DFT results

At the r2SCAN+rVV10 level, the reaction O-H* + HfCl4 → O-HfCl3* + HCl at a full inhibitor layer of (tert-butyl)(dimethylamino)dimethylsilane (bound by SiMe2(tBu)(NMe2) + H* → SiC6H15* + C2H7N; 2.1 per nm²), less one molecule per cell, on amorphous SiO2 with 4.1 OH per nm² (1.45 nm² cell) (remark: one patch of a glass that a learned potential made; the slab has a lower form) shows a Bader charge of the reacting O atom at the transition state of -1.50 e, a Bader charge of the reacting H atom at the transition state of 0.46 e, a Bader charge of the reacting Hf atom at the transition state of 2.54 e and a Bader charge of the reacting Cl atom at the transition state of -0.47 e.
At the r2SCAN+rVV10 level, the reaction Ru(acac)2(CO)2 → C12H13O6Ru* + H* (by C-H scission, with the H going to the surface's N; Ru(acac)2(CO)2 = bis(acetylacetonato)dicarbonylruthenium) at a full inhibitor layer of aniline (bound by aniline → C6H6N* + ½ H2; 4.5 per nm²) on pristine TiN(100) (1.78 nm² cell) (remark: not checked against measurements; from a constrained structure, not a true saddle) shows a transition-state energy (relative to the separated reactants) of 3.56 eV, an activation barrier (from the adsorbed state) of 4.20 eV and a shift of the transition-state energy by the inhibitor (inhibited less uninhibited surface, each at its best site) of 5.81 eV.
At the optB88-vdW//r2SCAN+rVV10 level, the reaction Ru(tmm)(CO)3 → Ru(tmm)(CO)2* + CO* (Ru(tmm)(CO)3 = tricarbonyl(trimethylenemethane)ruthenium) at a full inhibitor layer of (dimethylamino)trimethylsilane (bound by SiMe3(NMe2) → SiC3H9* + C2H6N*; 1.1 per nm²), less one molecule per cell, on (2×2)-O/Ru(0001) with 1/4 ML of O at hcp sites (1.76 nm² cell) (remark: not checked against measurements) shows a transition-state energy (relative to the separated reactants) of -2.13 eV, an activation barrier (from the adsorbed state) of 0.24 eV, a shift of the transition-state energy by the inhibitor (inhibited less uninhibited surface, each at its best site) of 0.02 eV and a reaction energy (from the separated reactants to the adsorbed products) of -2.74 eV.
According to transition-state theory on rev-vdW-DF2//r2SCAN+rVV10, HfCl4 adsorbed on a full inhibitor layer of benzoic acid (bound by PhCOOH → C7H5O2* + ½ H2; 5.4 per nm²), less one molecule per cell, on bare Cu(111) (1.48 nm² cell, gas at 10 Pa) (remark: not checked against measurements; with estimated vibrations) has a log10 of the equilibrium fractional coverage by the intact molecule, ignoring reactions (250 °C) of -10.5.
According to transition-state theory on HSE06-D3(BJ)//r2SCAN+rVV10, the reaction Mo(PhEt)(PhEt·H)* + H2 → Mo(PhEt·H)(H2)* + PhEt on amorphous Al2O3 with adsorbed O-Mo(PhEt)(PhEt·H)* (OH density 7.2 per nm²) from the addition of bis(ethylbenzene)molybdenum to O-H* with no gas-phase byproduct (2.22 nm² cell, gas at 10 Pa) (remark: not checked against measurements; a lower path may exist; one patch of a glass that a learned potential made; the slab has a lower form; with estimated vibrations) has a log10 of the rate constant of the reaction from the adsorbed state in s⁻¹ (250 °C) of -0.7.
At the transition-state theory on HSE06-D3(BJ)//r2SCAN+rVV10 level, (cyclopentadienyl)tris(dimethylamido)hafnium adsorbed on a full inhibitor layer of 1-hexyne (bound by BuCCH + OH* → C6H9* + H2O; 5.0 per nm²) on amorphous HfO2 surface bearing 6.7 OH groups per nm² (1.19 nm² cell) (remark: not checked against measurements; one patch of a glass that a learned potential made; with estimated vibrations) shows a Arrhenius activation energy of molecular desorption (250 °C) of 0.71 eV, a log10 of the rate constant of molecular desorption in s⁻¹ (150 °C) of 10.6 and a log10 of the rate constant of molecular desorption in s⁻¹ (250 °C) of 12.3.
At the r2SCAN+rVV10 level, HfCl4 adsorbed on a full inhibitor layer of imidazole (bound by imidazole → C3H3N2* + ½ H2; 6.1 per nm²), less one molecule per cell, on pristine W(110) (1.48 nm² cell) (remark: not checked against measurements; the inhibitors move aside, over an unknown barrier) shows a molecular adsorption energy (negative if bound) of -1.46 eV.
According to r2SCAN+rVV10, the reaction N-H* + Cu(hfac)2 → N-Cu(hfac)* + Hhfac (Cu(hfac)2 = bis(hexafluoroacetylacetonato)copper) on amorphous Si3N4, surface groups: 4.3 NH2/nm² + 4.3 NH/nm² (2.33 nm² cell) (remark: not checked against measurements; its edge-sharing tetrahedra may be unusually reactive; one patch of a glass that a learned potential made; the slab has a lower form) has a reaction energy (from the separated reactants to the adsorbed products) of -0.49 eV, a reaction energy (from the separated reactants to the separated products) of 0.46 eV and a desorption energy of the gaseous product of 0.95 eV.
At the transition-state theory on optB88-vdW//r2SCAN+rVV10 level, the reaction MoO2Cl2 → MoOCl2* + O* on Co(0001) at full monolayer H* coverage on fcc sites (0.84 nm² cell, gas at 10 Pa) (remark: r2SCAN+rVV10 missed its lab check on sticking probabilities; another reaction may be faster; from a constrained structure, not a true saddle; its electronic state is in doubt; the product can fall back, so it assumes a further step that takes 1 s; with estimated vibrations) shows a log10 of the net rate per site in s⁻¹, ignoring competing reactions (150 °C) of -38.5, a log10 of the net rate per site in s⁻¹, ignoring competing reactions (250 °C) of -33.6, a log10 of the net rate per site in s⁻¹, ignoring competing reactions (350 °C) of -30.1 and a log10 of the net rate per site in s⁻¹, ignoring competing reactions (450 °C) of -27.6.
According to transition-state theory on HSE06-D3(BJ)//r2SCAN+rVV10, the reaction Si-H* + MoCl5 → Si-Cl* + MoHCl4 at a full inhibitor layer of butanethiol (bound by BuSH + NH2* → C4H9S* + NH3; 3.4 per nm²) on Si(100)(2×1) saturated with one NH2/H pair per dimer (all NH2 on one side of the row) (1.18 nm² cell, gas at 10 Pa) (remark: not checked against measurements; from a constrained structure, not a true saddle; its electronic state is in doubt; the true top may be higher; with estimated vibrations) has a log10 of the net rate per site in s⁻¹, ignoring competing reactions (250 °C) of -0.7, a log10 of the net rate per site in s⁻¹, ignoring competing reactions (400 °C) of -1.0 and a log10 of the net rate per site in s⁻¹, ignoring competing reactions (550 °C) of -1.2.
According to optB88-vdW//r2SCAN+rVV10, the reaction MoO2Cl2 → MoOCl2* + O* at a full inhibitor layer of pyridine (bound by pyridine → C5H4N* + ½ H2; 5.2 per nm²) on bare c-TaN(100) (distorted) (1.54 nm² cell) (remark: not checked against measurements; the adsorbed precursor is ionized, so this holds only at about one per cell; the ideal slab's distortion is peculiar to this cell; the reference layer relaxed to a lower form) has an activation barrier (from the adsorbed state) of 1.78 eV.
According to optB88-vdW//r2SCAN+rVV10, MoO2Cl2 adsorbed on a full inhibitor layer of pyridine (bound by pyridine → C5H4N* + ½ H2; 4.2 per nm²), less one molecule per cell, on pristine Pt(111) (1.67 nm² cell) (remark: not checked against measurements) has a molecular adsorption energy (negative if bound) of -1.40 eV.
At the HSE06-D3(BJ)//r2SCAN+rVV10 level, the reaction MoH(C5H5)2* + H2 → MoH2(C5H5)* + CpH on Cu2O(100) with 5.6 bridging OH per nm² (a model of copper's native oxide), carrying the product of MoCp2H2 → MoH(C5H5)2* + H* (1.43 nm² cell) (remark: not checked against measurements) shows an activation barrier (from the adsorbed state) of 2.10 eV, a transition-state energy (relative to the separated reactants) of 1.98 eV, a reaction energy (from the separated reactants to the adsorbed products) of 0.55 eV, a reaction energy (from the separated reactants to the separated products) of 1.50 eV and a desorption energy of the gaseous product of 0.96 eV.
According to transition-state theory on rev-vdW-DF2//r2SCAN+rVV10, the reaction O-H* + Ru(EtCp)2 → O-Ru(EtCp)* + EtCpH (Ru(EtCp)2 = bis(ethylcyclopentadienyl)ruthenium) at a full inhibitor layer of pyridine (bound by pyridine → pyridine*; 1.9 per nm²), less one molecule per cell, on model ruthenium native oxide, disordered RuO2 on Ru(0001), OH density 3.8 per nm² (1.57 nm² cell, gas at 10 Pa) (remark: not checked against measurements; its electronic state is in doubt; one patch of a glass that a learned potential made; with estimated vibrations) has a log10 of the rate constant of the reaction from the adsorbed state in s⁻¹ (250 °C) of -4.6.
According to RPBE//r2SCAN+rVV10, the reaction Ru(acac)2(CO)2 → Ru(acac)(CO)2* + acac* (Ru(acac)2(CO)2 = bis(acetylacetonato)dicarbonylruthenium) on pristine Mo(110) (1.54 nm² cell) (remark: not checked against measurements; a structure isn't fully relaxed) has a reaction energy (from the separated reactants to the adsorbed products) of -1.71 eV.